Computed values

formula & symmetry & system & method & remark & result \\
\hline
wurtzite GaN & - & N–N complex (N$_\text{i}$–N$_\text{i}$), Cs geometry, charge q = +2 & DFT (r2SCAN) & the defect has a further local mode, which wasn't calculated & shortest N–N bond length at the defect 1.279 angstrom; net μ$_{spin}$ 0 μB \\
monoclinic HfO2 & P21/c & N on O's site next to N on O's site, charge +1, at a 3-fold site of O, C1 symmetry & PBEsol at r2SCAN's lattice & - & length of the defect's N-N bond 1.360 angstrom \\
β-Si$_3$N$_4$ & - & N on the Si site, defect charge -3, C1 point symmetry & HSE06 at r2SCAN's lattice & further local modes may be missing & shortest N–N bond length at the defect 1.475 angstrom \\